Calculated properties

r²SCAN gives orthorhombic Cu5PdNi6 (space group Immm, #71) a μ_0M_s of 0.28 T and a spin polarization at E_F of -65 %.
r²SCAN+U gives orthorhombic VCs2F6 (space group Immm, #71) a μ_0M_s of 0.064 T.